Calculated properties

In experiments on YVO4 (I41/amd), the optical gap is 4.0 eV (absorption edge, approximate).
Task: estimate the r2SCANh result for scheelite-type yttrium orthovanadate.
Answer: calculated energy gap 4.2 eV

Task: estimate the r2SCAN+rVV10 result for CuGePS (Pca21, No. 29).
Answer: bulk modulus B_0 88 GPa

Task: estimate the r2SCAN meta-GGA result for a W24Mo7Sb(110) slab (Fm-3m, No. 225).
Answer: surface energy σ 3.2 J m-2

Q: What does r2SCAN+rVV10 give for an YRuAl(101) slab (Pnma, No. 62)?
A: The surface energy σ is 1.6 J m-2.

Q: What does HSE06 hybrid DFT give for MgBeS2 (I-42d, No. 122)?
A: The calculated energy gap is 4.2 eV.

Task: estimate the HSE06 hybrid DFT result for GeV2O6 (P-1, No. 2).
Answer: atomic volume 10 Å^3/atom

Q: What does r2SCAN+rVV10 give for scheelite-type silver perrhenate (remark: no self-trapped carrier was found)?
A: The electron self-trapping energy is 0.00 eV.

Task: estimate the r2SCAN meta-GGA result for Bi7MnGa16S32 (I4, No. 79).
Answer: heat of formation -0.7 eV/atom

Q: What does r2SCAN meta-GGA give for BaSr2V2O8 (R-3m)?
A: The magnetization M is 0.0 μB/atom.

Task: estimate the r2SCAN meta-GGA result for an Ag3GeO4(310) slab (P-43n, No. 218) (remark: perhaps lowered by a distortion).
Answer: surface energy σ 0.7 J m-2

Q: What does r2SCAN+U give for indium vanadate (Cmcm, No. 63)?
A: The magnetization M is 0.0 μB/atom.

Task: estimate the a fit to the RPA's screening (on r2SCAN's bands) result for lithium beryllium silicate (Pc, No. 7).
Answer: reciprocal screening length 1.46 Å⁻¹